## Ru2BC [P-6m2, hexagonal]
DFT-PBEsol results
average volume per atom: 9.8 Å3/atom

## Mg-Rh-Ag compound Mg5RhAg [P4/mmm, tetragonal]
DFT (LDA) results
average volume per atom: 18.6 Å3/atom